Calculated properties

r²SCAN predicts that amorphous B0.7Sc0.3O1.5 on 4H-SiC (remark: a learned potential made the glass) has a density ρ of the insulating film of 2.281 g/cc and an ε_∞ of the gate dielectric of 2.576.
r²SCAN gives the GaN–amorphous Ta0.9Hf0.1O2.45 interface (remark: a learned potential made the glass) a density ρ of the insulating film of 7.038 g/cc and an ε_∞ of the gate dielectric of 3.941.
r²SCAN gives the 4H-SiC–amorphous Zr0.6Al0.4O1.8 interface (remark: a learned potential made the glass) a density ρ of the insulating film of 4.509 g/cc and an ε_∞ of the gate dielectric of 3.832.
r²SCAN gives the GaN–amorphous SixZr1−xO2 (x = 0.9) interface (remark: a learned potential made the glass) a density ρ of the insulating film of 2.468 g/cc and an ε_∞ of the gate dielectric of 2.275.
r²SCAN predicts that the InAlAs2–amorphous Si0.9Sc0.1O1.95 interface (remark: a learned potential made the glass; this method failed its lab check) has a density ρ of the insulating film of 2.341 g/cc and an ε_∞ of the gate dielectric of 2.259.
r²SCAN predicts that amorphous Zr0.6Tm0.4O1.54N0.17 on Si (remark: a learned potential made the glass; this method failed its lab check) has a density ρ of the insulating film of 6.700 g/cc and an ε_∞ of the gate dielectric of 4.433.
r²SCAN gives amorphous La2Si2O7 on InAlAs2 (remark: a learned potential made the glass; this method failed its lab check) a density ρ of the insulating film of 4.480 g/cc and an ε_∞ of the gate dielectric of 3.163.
r²SCAN gives amorphous SrTiO3 on GaN (remark: a learned potential made the glass) a density ρ of the insulating film of 3.831 g/cc and an ε_∞ of the gate dielectric of 3.481.
r²SCAN gives amorphous Si0.9Y0.1O1.67N0.19 on GaN (remark: a learned potential made the glass) a density ρ of the insulating film of 2.515 g/cc and an ε_∞ of the gate dielectric of 2.402.
r²SCAN predicts that the GaP–amorphous Zr0.9Ga0.1O1.95 interface (remark: a learned potential made the glass; this method failed its lab check) has a density ρ of the insulating film of 5.135 g/cc and an ε_∞ of the gate dielectric of 4.337.
r²SCAN predicts that the GaN–amorphous Ga0.7Si0.3O1.65 interface (remark: a learned potential made the glass) has a density ρ of the insulating film of 3.774 g/cc and an ε_∞ of the gate dielectric of 2.767.
r²SCAN gives the Ge–amorphous B0.9Al0.1O1.5 interface (remark: a learned potential made the glass; this method failed its lab check) a density ρ of the insulating film of 1.621 g/cc and an ε_∞ of the gate dielectric of 1.967.
r²SCAN gives amorphous Sr0.6La0.4O1.2 on 4H-SiC (remark: a learned potential made the glass) a density ρ of the insulating film of 4.773 g/cc and an ε_∞ of the gate dielectric of 3.471.
r²SCAN gives the 4H-SiC–amorphous Tb0.8Ge0.2O1.16N0.29 interface (remark: a learned potential made the glass) a density ρ of the insulating film of 7.358 g/cc and an ε_∞ of the gate dielectric of 4.140.
r²SCAN predicts that the 4H-SiC–amorphous Nb0.7Ti0.3O2.35 interface (remark: a learned potential made the glass) has a density ρ of the insulating film of 3.106 g/cc and an ε_∞ of the gate dielectric of 3.547.
r²SCAN predicts that the 1L-MoS2–amorphous ZrO2 interface (remark: a learned potential made the glass; this method failed its lab check) has a density ρ of the insulating film of 5.262 g/cc and an ε_∞ of the gate dielectric of 4.525.
r²SCAN gives the Ge–amorphous SixTi1−xO2 (x = 0.8) interface (remark: a learned potential made the glass; this method failed its lab check) a density ρ of the insulating film of 2.360 g/cc and an ε_∞ of the gate dielectric of 2.444.
r²SCAN predicts that the GaN–amorphous Hf0.9Zn0.1O1.63N0.18 interface (remark: a learned potential made the glass) has a density ρ of the insulating film of 8.818 g/cc and an ε_∞ of the gate dielectric of 4.311.
r²SCAN predicts that the GaN–amorphous B0.7Al0.3O1.5 interface (remark: a learned potential made the glass) has a density ρ of the insulating film of 1.957 g/cc and an ε_∞ of the gate dielectric of 2.138.
r²SCAN predicts that the 4H-SiC–amorphous Hf0.8Sc0.2O1.9 interface (remark: a learned potential made the glass) has a density ρ of the insulating film of 7.743 g/cc and an ε_∞ of the gate dielectric of 3.948.
r²SCAN predicts that the GaN–amorphous Hf0.6Ga0.4O1.8 interface (remark: a learned potential made the glass) has a density ρ of the insulating film of 7.427 g/cc and an ε_∞ of the gate dielectric of 3.789.
r²SCAN predicts that amorphous Si0.8Al0.2O0.76N0.76 on GaN (remark: a learned potential made the glass) has a density ρ of the insulating film of 2.576 g/cc and an ε_∞ of the gate dielectric of 2.961.
r²SCAN predicts that amorphous Mg0.7Zr0.3O1.3 on GaN (remark: a learned potential made the glass) has a density ρ of the insulating film of 3.918 g/cc and an ε_∞ of the gate dielectric of 3.462.
r²SCAN predicts that the 4H-SiC–amorphous Ga0.6Ti0.4O1.46N0.16 interface (remark: a learned potential made the glass) has a density ρ of the insulating film of 4.162 g/cc and an ε_∞ of the gate dielectric of 4.057.
r²SCAN predicts that the GaN–amorphous Hf0.6Sc0.4O1.1N0.47 interface (remark: a learned potential made the glass) has a density ρ of the insulating film of 7.562 g/cc and an ε_∞ of the gate dielectric of 5.111.
r²SCAN predicts that the GaN–amorphous La0.6Zr0.4O1.7 interface (remark: a learned potential made the glass) has a density ρ of the insulating film of 5.717 g/cc and an ε_∞ of the gate dielectric of 4.247.
r²SCAN predicts that amorphous B0.8Al0.2O1.5 on Si (remark: a learned potential made the glass; this method failed its lab check) has a density ρ of the insulating film of 1.843 g/cc and an ε_∞ of the gate dielectric of 2.093.
r²SCAN gives amorphous PScO4 on GaN (remark: a learned potential made the glass) a density ρ of the insulating film of 2.584 g/cc and an ε_∞ of the gate dielectric of 2.662.
r²SCAN gives the Si–amorphous Ga0.6Nb0.4O1.9 interface (remark: a learned potential made the glass; this method failed its lab check) a density ρ of the insulating film of 4.252 g/cc and an ε_∞ of the gate dielectric of 3.508.
r²SCAN gives the 4H-SiC–amorphous Sn0.6Al0.4O1.8 interface (remark: a learned potential made the glass) a density ρ of the insulating film of 5.011 g/cc and an ε_∞ of the gate dielectric of 3.485.
r²SCAN gives the 1L-WS2–amorphous AlTaO4 interface (remark: a learned potential made the glass; this method failed its lab check) a density ρ of the insulating film of 5.260 g/cc and an ε_∞ of the gate dielectric of 3.216.
r²SCAN predicts that the GaN–amorphous Be2Pr2O5 interface (remark: a learned potential made the glass) has a density ρ of the insulating film of 5.393 g/cc and an ε_∞ of the gate dielectric of 3.715.